{"compound": "a-SiC:H with 42 at.% H (modeled as Si₄₀C₄₄H₆₀)", "system": "reaction Si-Si + H2S → Si-SH + H-Si of one molecule with one Si-Si bond, at one 2.39 Å bond picked as typical, with the attacked Si bonded to 1 H, 2 C and 1 Si, and the leaving Si to 2 C and 2 Si at angles of 95°, 115° and 130° to the bond, in the product", "method": "r2SCAN+rVV10", "remark": "the glass is a bond-switching model", "Bader atomic charge Q of the attacked silicon centre [e]": 2.67, "leaving Si Bader charge [e]": 2.10, "Bader effective charge of the S atom originating from the molecule [e]": -0.63, "QTAIM charge of the transferred H atom [e]": -0.67}
{"compound": "the aqueous cleavage of the Si-O bond of Si(OSiH3)F2-OSiH3 (a cluster model of SiO2) by water (helped by H3PO4)", "system": "3 further explicit waters, etchant at 1 mol/L, associative path", "method": "ωB97M-V/SMD//B3LYP-D4", "remark": "this method missed its lab check", "Gibbs free energy of the fourth transition state (Si-O bond cleavage) relative to the separated reactants at 25 °C [kJ mol⁻¹]": 55.7}
{"compound": "Si0.5Ge0.5(100), with OH on each dimer's Si and H on its Ge, on alternate sides of the row", "system": "surface O atom (bonded to Si, and to Ti of the adsorbate; level with the adsorbate-free surface's top heavy atom) beside the adsorbed product of the step O-H* + TiCl4 → O-TiCl3* + HCl, coverage 0.82 per nm²", "method": "r2SCAN+rVV10", "remark": "one random arrangement of the alloy; the product may have lower forms", "O–Si bond length [angstrom]": 1.67, "O–Ti(ads) bond length [angstrom]": 1.74}
{"compound": "polar orthorhombic (Pca21) HfO2 with Y on 6.25% of the cation sites and compensating vacancies on 1.56% of the O sites", "system": "(001) film at -2% biaxial strain, one quasi-random Hf30Y2O63 cell, uniform polarization reversal with the polar and spacer layers swapping roles", "method": "HSE06 on r2SCAN+rVV10 geometries", "remark": "not checked against measurements", "ferroelectric switching barrier [meV per formula unit]": 62.9}